Simulation summary

r2SCAN meta-GGA predicts that one impact of a neutral 25 eV Ar atom on fluorinated monoclinic HfO2 ((-111) face) with 18.3 F per nm², after substitution of 2 F for O at 2.3 per nm² (incident along the normal, on a line that passes 1.32 Å from F 1.0 Å above the top and 0.56 Å from Hf 0.5 Å below the top, slab at 0 K) (remark: not checked against measurements; one trajectory, not a mean; too near zero to tell its sign) has a reaction energy for initial slab + free projectile → relaxed slab + outgoing species at rest of 0.11 eV.
rev-vdW-DF2 gives the band of the O-H stretch of OH bonded to Si (one mode per cell) at the reacting site after the step O-HfI3* + NH3 → O-HfI2(NH2)* + HI (earlier: HfI4 binds at O-H and loses I as HI) on α-cristobalite SiO2(101) with 4.9 single silanols per nm² (1.6 nm² cell) (remark: not checked against measurements; the product may have lower forms) an I_IR per cell (E ⊥ surface) of 4.5 km/mol.